TaFe (space group Pm-3m), (110) surface, 8.6 Å film
functional: PBEsol
average nearest-neighbor distance ⟨d<sub>NN</sub>⟩: 2.525 Å
distance between the top and bottom atomic planes of the slab: 6.454 Å
shortest interatomic distance: 2.440 Å

CaCo<sub>2</sub>Sn<sub>2</sub>(100) surface (space group I4/mmm, no. 139), 4.2-Å-thick slab
functional: r2SCAN
average nearest-neighbor distance ⟨d<sub>NN</sub>⟩: 2.581 Å
distance between the top and bottom atomic planes of the slab: 3.170 Å
shortest interatomic distance: 2.416 Å

Ca3AuSn3Ge2 (space group P-62m), (10-10) surface, 19.6 Å film
functional: r2SCAN
average nearest-neighbor distance ⟨d<sub>NN</sub>⟩: 2.908 Å
distance between the top and bottom atomic planes of the slab: 18.04 Å
shortest interatomic distance: 2.760 Å

Ba2Cu3Se2O2 (space group I4/mmm), (100) surface, 6.0 Å film
functional: PBEsol
average nearest-neighbor distance ⟨d<sub>NN</sub>⟩: 2.296 Å
distance between the top and bottom atomic planes of the slab: 4.566 Å
shortest interatomic distance: 1.927 Å

MoNi<sub>2</sub>Zn, (110)-cut slab, approximately 7 Å thick, with Cr on the outermost Mo sites
functional: PBEsol
average nearest-neighbor distance ⟨d<sub>NN</sub>⟩: 2.468 Å
height difference Δz between the highest and lowest atoms: 5.717 Å
substituent–host NN distance in the slab: 2.505 Å

LaYIrGa, (010) film, about 10 Å thick (on the ordered crystal's own axes), with Al for the outermost Ga
functional: PBEsol
average nearest-neighbor distance ⟨d<sub>NN</sub>⟩: 2.701 Å
height difference Δz between the highest and lowest atoms: 8.669 Å
substituent–host NN distance in the slab: 2.498 Å

MgPdAu<sub>6</sub>(100) surface (space group I4/mmm, no. 139), 4.0-Å-thick slab
functional: r2SCAN
average nearest-neighbor distance ⟨d<sub>NN</sub>⟩: 2.777 Å
distance between the top and bottom atomic planes of the slab: 2.091 Å
shortest interatomic distance: 2.650 Å

NiAl<sub>5</sub>, (110)-cut slab, approximately 8 Å thick, with Cu on the outermost Al sites
functional: PBEsol
average nearest-neighbor distance ⟨d<sub>NN</sub>⟩: 2.419 Å
height difference Δz between the highest and lowest atoms: 5.462 Å
substituent–host NN distance in the slab: 2.438 Å

CoPTe (space group Pmn21), (100) surface, 7.2 Å film
functional: r2SCAN
average nearest-neighbor distance ⟨d<sub>NN</sub>⟩: 2.244 Å
distance between the top and bottom atomic planes of the slab: 6.002 Å
shortest interatomic distance: 2.132 Å

WCu<sub>4</sub>Al<sub>3</sub>(110) surface (space group P4/mmm, no. 123), 5.8-Å-thick slab
functional: r2SCAN
average nearest-neighbor distance ⟨d<sub>NN</sub>⟩: 2.493 Å
distance between the top and bottom atomic planes of the slab: 4.428 Å
shortest interatomic distance: 2.441 Å

IrCoNiAl<sub>3</sub>(010) surface (space group Amm2, no. 38), 8.2-Å-thick slab
functional: r2SCAN
average nearest-neighbor distance ⟨d<sub>NN</sub>⟩: 2.467 Å
distance between the top and bottom atomic planes of the slab: 6.322 Å
shortest interatomic distance: 2.419 Å

MgNi5P2 (space group Immm), (010) surface, 15.9 Å film
functional: r2SCAN
average nearest-neighbor distance ⟨d<sub>NN</sub>⟩: 2.229 Å
distance between the top and bottom atomic planes of the slab: 14.84 Å
shortest interatomic distance: 2.099 Å

In<sub>2</sub>VO<sub>5</sub>(001) surface (space group Cmcm, no. 63), 15.4-Å-thick slab
functional: r2SCAN
average nearest-neighbor distance ⟨d<sub>NN</sub>⟩: 1.935 Å
distance between the top and bottom atomic planes of the slab: 13.68 Å
shortest interatomic distance: 1.672 Å

Sn4PSe3 (space group I4/mmm), (100) surface, 5.8 Å film
functional: r2SCAN
average nearest-neighbor distance ⟨d<sub>NN</sub>⟩: 2.695 Å
distance between the top and bottom atomic planes of the slab: 3.053 Å
shortest interatomic distance: 2.644 Å

Pb<sub>4</sub>CdS<sub>5</sub>(100) surface (space group Immm, no. 71), 6.1-Å-thick slab
functional: r2SCAN
average nearest-neighbor distance ⟨d<sub>NN</sub>⟩: 2.796 Å
distance between the top and bottom atomic planes of the slab: 4.024 Å
shortest interatomic distance: 2.676 Å

LiFeN(100) surface (space group Pmn2<sub>1</sub>, no. 31), 4.3-Å-thick slab
functional: PBEsol
remark: doubtful
average nearest-neighbor distance ⟨d<sub>NN</sub>⟩: 1.826 Å
distance between the top and bottom atomic planes of the slab: 3.173 Å
shortest interatomic distance: 1.762 Å